Calculated properties

formula; space group; theory; energy of formation [eV/atom]
AlAuTa2; P4mm; PBEsol; -0.17